Calculated properties

Task: estimate the harmonic transition-state theory on optB88-vdW//rev-vdW-DF2 result for the reaction CF3C(O)O* → CF2C(O)O* + F* on Ir(111) precovered with 5.8 O per nm² (1.03 nm² cell) (remark: the same calculation in rev-vdW-DF2 missed its lab check on clean surfaces' barriers).
Answer: 200 °C forward rate constant, log10(k/s⁻¹) -8.8, 300 °C forward rate constant, log10(k/s⁻¹) -4.9, 400 °C forward rate constant, log10(k/s⁻¹) -2.2 and log10 of the reverse reaction rate per site in s⁻¹ at unit coverages and 300 °C 0.4

Q: What does r2SCAN+rVV10 give for the reaction Si-O + HCl → Si-Cl + H-O of one molecule with one Si-O bond in densified amorphous SiO2 (at one 1.65 Å bond picked for a low transition state, with the attacked Si bonded to 4 O, and the leaving O to 2 Si at an angle of 116° to the bond, with the molecule beside it, before it reacts) (remark: the glass is a bond-switching model)?
A: The d(Si–O) between the attacked and leaving atoms is 1.65 angstrom, the internuclear distance r between the attacked silicon and the chlorine of the attacking molecule is 3.60 angstrom, the separation between the incoming molecule's Cl and the transferred H is 1.29 angstrom and the internuclear distance r from the migrating H to the leaving-group O is 2.82 angstrom.